Computed values

defect chalcopyrite ZnIn2Te4(100) covered by tetragonal Mo2N(001)
functional: r2SCAN+rVV10
shortest distance across: 2.79 Å
interface dipole: -1.50 eV

B1 LiF(100)/cubic RuS2(100) heterojunction
functional: r2SCAN+rVV10 with HSE06 band edges
valence offset (film less substrate): -3.35 eV
conduction offset (film less substrate): 6.75 eV

Pm-3m TbHg(100) on P41212 MgAs4(100)
functional: r2SCAN+rVV10
remark: this method failed a lab check: work of separation
work of separation: 2.71 J/m²

Cmc21 ZrGeTe4(010) on C2/m As2Te3(001)
functional: r2SCAN+rVV10
work of separation: 0.247 J/m²
shortest distance across: 3.24 Å
interface dipole: -0.115 eV

P4/mmm FePt(100) on Cmc21 Gd3GaO6(110)
functional: r2SCAN+rVV10
shortest distance across: 2.09 Å
interface dipole: 1.61 eV

BaZrO3/PbHfO3 on BaZrO3(001)
functional: a dielectric-dependent hybrid + spin-orbit coupling
remark: this method failed a lab check: barrier for electrons
electron barrier from the first layer into the second: -1.30 eV

Pnma Ir2Si(010) on Fm-3m Cu(110), fit 4
functional: r2SCAN+rVV10
work of separation: 3.61 J/m²
shortest distance across: 2.28 Å
contact potential: 0.684 eV

tetragonal SrWO4(001) covered by cubic C(100), fit 3
functional: r2SCAN+rVV10
shortest distance across: 1.40 Å

R-3m NaTlO2(10-14) on P42/mnm SnO2(110), fit 2
functional: r2SCAN+rVV10 with HSE06 band edges
valence offset (film less substrate): 0.517 eV
conduction offset (film less substrate): -0.509 eV

TiO2(100) (P4_2/mnm) covered by triclinic Mg2V2O7(001)
functional: r2SCAN+rVV10
work of separation: 0.836 J/m²
shortest distance across: 1.94 Å
interface dipole: 0.414 eV

hexagonal PbI2(0001) [4H polytype]/cubic Ge(110) heterojunction, fit 2
functional: r2SCAN+rVV10 with HSE06 band edges
valence offset (film less substrate): -1.97 eV
conduction offset (film less substrate): -0.443 eV

In3Hf on amorphous Al2O3
functional: r²SCAN
remark: a learned potential made the glass
work function of the parted electrode: 4.04 eV
unrelaxed work of separation: 0.663 J/m²

L12 NbRh3(110) covered by tetragonal WSi2(001)
functional: r2SCAN+rVV10
work of separation: 5.29 J/m²
shortest distance across: 2.19 Å
contact potential: 0.258 eV

tetragonal Zn2AsI (I-42d)
functional: r2SCAN+rVV10
volume: 27 Å³ per atom

Tl3Ni/amorphous HfO2 interface
functional: r²SCAN
remark: a learned potential made the glass; this method failed a lab check: effective work function on HfO₂
effective work function: 3.88 eV

BaSn0.5Ti0.5O3/La0.5Y0.5Ga0.5In0.5O3 on GdScO3(001)
functional: a dielectric-dependent hybrid + spin-orbit coupling
remark: this method failed a lab check: barrier for electrons
electron barrier from the first layer into the second: 0.476 eV

P63/mmc WS2(0001) on R-3c LaAlO3(0001)
functional: r2SCAN+rVV10 with HSE06 band edges
valence offset (film less substrate): 1.79 eV
conduction offset (film less substrate): -1.95 eV

R-3 La4Ti3O12(10-14) on Pnma Cs2S(100)
functional: r2SCAN+rVV10 with HSE06 band edges
valence offset (film less substrate): -0.885 eV
conduction offset (film less substrate): 0.392 eV

Ag(001) on SrF2(111)
functional: r2SCAN+rVV10
spacing: 2.61 Å

LaScO3/BaZrO3 heterojunction, pseudomorphic on La0.5Y0.5LuO3(001)
functional: a dielectric-dependent hybrid + spin-orbit coupling
remark: this method failed a lab check: barrier for electrons
electron barrier from the first layer into the second: -1.17 eV

I4/mmm MoSi2(001) on P212121 GeF2(011)
functional: r2SCAN+rVV10 with HSE06 band edges
remark: this method failed a lab check: a barrier's change between two metals on one substrate
electron barrier: 2.99 eV
hole barrier: 2.15 eV

HfO2(010) (Pbca) covered by orthorhombic SrCO3(101)
functional: r2SCAN+rVV10
work of separation: 1.56 J/m²
shortest distance across: 2.19 Å
interface dipole: -2.22 eV

tetragonal ZnF2(101) covered by Fe2P-type Pd2Si(11-21)
functional: r2SCAN+rVV10
remark: this method failed a lab check: work of separation
work of separation: 0.793 J/m²

bilayer with PbFI on top of PtSe2
functional: r2SCAN+rVV10
binding energy: 11.5 meV/Å²
spacing: 3.64 Å
interface dipole: -0.176 eV

tetragonal SnO2(100) covered by brownmillerite Ca2Al2O5(110)
functional: r2SCAN+rVV10
work of separation: 1.39 J/m²
shortest distance across: 1.77 Å
interface dipole: -2.21 eV

Ni4SnAs3 (P-6m2)
functional: r²SCAN
net magnetic moment: 0.0 μB per atom

Im-3m Nb(100) on P41212 TeO2(101)
functional: r2SCAN+rVV10
remark: this method failed a lab check: work of separation
work of separation: 4.20 J/m²

cubic CaS(100) covered by rhombohedral AlF3(11-20)
functional: r2SCAN+rVV10
work of separation: 0.701 J/m²
shortest distance across: 2.20 Å
interface dipole: 2.43 eV

AlSb0.75P0.25/AlSb heterojunction, pseudomorphic on AlSb0.75P0.25(001)
functional: HSE06 + spin-orbit coupling
electron barrier from the first layer into the second: 0.174 eV
hole barrier from the first layer into the second: -0.267 eV
theoretical first layer's gap: 1.35 eV
theoretical second layer's gap: 1.26 eV

P63/mcm Zr5Al3C(10-10) on F-43m InP(110)
functional: r2SCAN+rVV10
remark: this method failed a lab check: work of separation
work of separation: 2.27 J/m²

bilayer with MgPSe3 on top of HfS2
functional: r2SCAN+rVV10 with HSE06 band edges
electron barrier from the lower sheet into the upper: 1.30 eV

P-AuBr(001)/cubic AlSb(110) heterojunction
functional: r2SCAN+rVV10 with HSE06 band edges
valence offset (film less substrate): -0.963 eV
conduction offset (film less substrate): -0.0132 eV